short-circuited Mo(110)/Hf0.5Zr0.5O2(001)/Mo(110) capacitor with a polar Pca2_1 film, 8 cation planes thick, ordered alloy, bcc Mo strained to fit the film, abrupt single-domain model, polarization counted from cubic fluorite, with 1 O removed for each outermost cation at its top interface / r2SCAN+rVV10 (remark: not checked against measurements) / change in mean electron barrier of both interfaces on polarization reversal (Pup − P_down): -0.53 eV / excess energy of the P↑ state over the P↓ state: 0.31 J m⁻² / first-order offset voltage applied to the top electrode to make Pup and P_down equally stable: -0.32 V